Simulation summary

RPBE on rescaled r2SCAN geometries gives a free-standing (010) slab, 2.25 nm thick, of TiSi2 (Cmcm) (16-atomic-layer slab, Si-terminated on both sides, unrelaxed spacing of 1.99 Å to the subsurface Ti layer) (remark: this method missed its lab check on elements' work functions) an electron work function of 5.04 eV.
RPBE on rescaled r2SCAN geometries predicts that a free-standing 1.75 nm thick (112) film of NbP (I41md) (16 atomic layers, unlike faces with the top one Nb-terminated) (remark: this method missed its lab check on elements' work functions) has a (Φ_top + Φ_bottom)/2 of 3.92 eV.
r2SCAN+rVV10 gives initially bare Ta(110), after adsorbing 9.8 Cl per nm² (0.92 nm² cell) (remark: this method missed its lab check on level shifts) a φ of 4.00 eV and a Φ(modified) − Φ(unmodified) of -0.94 eV.
r²SCAN predicts that a free-standing [001] nanowire (d = 1.06 nm) of TiSi (Pnma) (30 atoms/cell, cell formula Ti15Si15) (remark: this method missed its lab check on elements' work functions; magnetic here, unlike the bulk, perhaps spuriously) has an electron work function of 4.19 eV.
r²SCAN predicts that a free-standing [0001] nanowire (d = 0.58 nm) of Ti (P63/mmc) (7 atoms in one repeat length) (remark: this method missed its lab check on elements' work functions; partly reconstructed from the ideal cut; magnetic here, unlike the bulk, perhaps spuriously; counted from a Fermi level inside its gap) has an electron work function of 3.21 eV.
r²SCAN predicts that a free-standing [2-1-10] nanowire (d = 0.49 nm) of Pd2Al3 (P-3m1) (5 atoms/cell, cell formula Al3Pd2) (remark: this method missed its lab check on elements' work functions; partly reconstructed from the ideal cut) has an electron work function of 3.96 eV.
PBEsol on rescaled r2SCAN geometries predicts that a free-standing (111) slab, 3.02 nm thick, of ScAl (Pm-3m) (31 atomic planes thick, aluminum outermost on each side) (remark: this method missed its lab check on elements' work functions) has an electron work function of 4.54 eV.
RPBE//r2SCAN+rVV10 predicts that initially bare Au(111), after adsorbing 13.7 F per nm² (0.87 nm² cell) (remark: a rebuilt layer, which a real surface needn't reach; r2SCAN+rVV10 missed its lab check on level shifts) has a φ of 6.92 eV and a Φ(modified) − Φ(unmodified) of 1.93 eV.
RPBE//r2SCAN+rVV10 predicts that initially bare Ru(10-10), after adsorbing 1.1 F per nm² (0.92 nm² cell) (remark: r2SCAN+rVV10 missed its lab check on level shifts; r2SCAN+rVV10's magnetism here may be an artefact) has a φ of 4.88 eV and a Φ(modified) − Φ(unmodified) of 0.31 eV.
PBEsol on rescaled r2SCAN geometries gives a free-standing (11-20) slab, 0.41 nm thick, of Cu2Al3 (P-3m1) (2-layer slab) (remark: this method missed its lab check on elements' work functions) an electron work function of 4.52 eV.
rev-vdW-DF2 predicts that an adlayer of RhCp on Rh(100) (1.16 nm² cell) (remark: at best metastable in rev-vdW-DF2; lies above a mixture of thinner and denser layers in rev-vdW-DF2) has a work function at a coverage of 4.3 per nm² of 3.57 eV and an adsorbate Bader charge, averaged over the adlayer, at 4.3 adsorbates/nm² of -0.09 e.
r2SCAN+rVV10 gives the clean Ir(100) surface after uptake of 3.4 S atoms/nm² (surface unit cell of 1.18 nm²) (remark: this method missed its lab check on level shifts) a φ of 5.36 eV and a Φ(modified) − Φ(unmodified) of -0.37 eV.